[r2SCAN+SOC] (10-10)-oriented In3PdIr2Mg3 surface (P-62m, no. 189), d_slab = 19.9 Å: density of states within about 0.2 eV of the Fermi level = 0.409 states/eV per atom
[PBEsol] Zn3Al2Te6 (R3): hole mass (harmonic mean over directions) = 0.590 m_e